| Crystal | Symmetry | Case | Theory | Remark | Result |
|---|---|---|---|---|---|
| 4H-SiC | P63mc | interstitial Ta, net spin 1 μB at charge +2 and 0 μB at charge +1 | r2SCAN | - | generalized coordinate change ΔQ, charge states +2/+1 1.21 amu^½ Å; ΔR_max between charge states +2 and +1 0.08 Å |
| orthorhombic (Pca2_1) HfO2(001) ferroelectric capacitor with Cu(111) electrodes at zero bias | - | 8 cation planes thick, fcc Cu strained to fit the film, abrupt single-domain model, polarization counted from cubic fluorite | r2SCAN+rVV10 | not checked against measurements; the electrode is strained by up to 5.3% | out-of-plane zero-field polarization of the structure at the film center, relative to cubic fluorite 59.0 μC/cm2; D at the film center 59.7 μC/cm2; out-of-plane strain at the film centre with respect to bulk constrained to the same in-plane lattice -0.3 % |
| gaseous AsH(NH2) | - | name: amidohydridoarsenic | ωB97X-D3(BJ) | - | vibrational zero-point energy 0.891 eV; lowest harmonic vibrational wavenumber 353 cm⁻¹; highest ν_harm 3712 cm⁻¹ |
| SiF4 adsorbed on Si-terminated Mo3Si(110) | - | - | detailed balance with unit sticking on r2SCAN+rVV10//rev-vdW-DF2 | the same calculation in rev-vdW-DF2 missed its lab check on binding energies | log10 of the thermal desorption rate constant k_des in s⁻¹ at 200 °C 12.4; log10 of the thermal desorption rate constant k_des in s⁻¹ at 300 °C 12.7; log10 of the thermal desorption rate constant k_des in s⁻¹ at 400 °C 12.9 |
| surface reaction MoCl2* + H* → MoCl* + HCl* on the Si-terminated Mo5Si3(110) surface | - | - | optB88-vdW//rev-vdW-DF2 | this method puts whole depositions too far uphill | energy of reaction with all species adsorbed separately 2.11 eV |
| gas-phase reaction Al(N(CH3)2)2Br → AlH(N(CH3)2)Br + CH3NCH2 | - | - | transition-state theory on CCSD(T)//PBE0-D3(BJ) with Lindemann falloff | the same calculation in ωB97M-V missed its lab check on main-group rates | log10 k(T, p) in s⁻¹ for T = 300 °C, p = 100 Pa, bath gas N2 -2.8 |
| epitaxial Al0.25Ga0.75N on GaN(0001) with no misfit strain relaxation | - | Ga atom (bonded to 3 N at 1.86 to 1.87 Å; 2.4 Å from the defect's centre; 1.7 Å into the GaN from the interface at the N face (000-1) of GaN) at an N vacancy (charge +3; 0.9 Å into the GaN from the interface at the N face (000-1) of GaN) in a stack | PBEsol ΔSCF on HSE06 geometries | atoms' shifts narrowly missed their lab check; one small model of the interface; the alloy is an ordered stand-in; a final state kept from drawing electrons into an empty level | Ga 2p core-level shift relative to the same atom in the defect-free structure 1.68 eV; initial-state part of the defect-induced Ga 2p BE shift (same atom, with vs. without the defect) 1.87 eV; ΔEB^final(Ga 2p), screening term only, vs. the same atom without the defect -0.19 eV |
| Al_Hf defect in an MIM stack of orthorhombic Hf0.5Zr0.5O2 between TiN(111) electrodes with an excess of 5.6 O/nm² | - | 3.1 Å from the electrode's outer plane at interface 1, in the orthorhombic Hf0.5Zr0.5O2, at a site bonded to 7 O, 6.3×10¹³ per cm² | HSE06 | one site in one model; run without spin; only its sign was checked against measurements | electron Schottky barrier shift (positive if the effective work function rises) 0.18 eV |
| Zn-doped tetragonal (P42/nmc) ZrO2 with Zn on 3.12% of cation sites and compensating vacancies on 1.56% of O sites | - | clamped to the polar phase's (111) plane at -2% biaxial strain, in its own lowest orientation, one quasi-random Zr31ZnO63 cell | r2SCAN+rVV10 | - | mean Born charge of zinc 2.37 e; mean Born charge of zirconium 5.40 e; mean Born charge of oxygen -2.70 e |
| Si(100)-(2×1), with one H on each dimer atom | - | reaction Si-H* + MoO2Cl2 → Si-MoO2Cl* + HCl at a full inhibitor layer of butylphosphonic acid (bound by BuPO3H2 + H* → PC4H10O3* + H2; 5.1 per nm²), less one molecule per cell,, 1.18 nm² cell, gas at 10 Pa | transition-state theory on r2SCAN+rVV10 | not checked against measurements; a higher saddle may lie on the way; from a constrained structure, not a true saddle; the true top may be higher; with estimated vibrations | log10 of the attempt frequency for reaction from the adsorbed state in s⁻¹ at 400 °C 14.1; log10(k/s⁻¹) from the adsorbed state at 400 °C -7.3 |
| *IrF2 → *IrF + *F over Ir(111) | - | - | rev-vdW-DF2 | this method missed its lab check | Ea from the adsorbed reactant 0.14 eV |
| gaseous Hf(MeCp)(NMe2)3 | - | name: tris(dimethylamido)(methylcyclopentadienyl)hafnium | r2SCAN-D4//ωB97X-D3(BJ) | not checked against measurements | IE_v 6.52 eV; IP_ad 6.37 eV |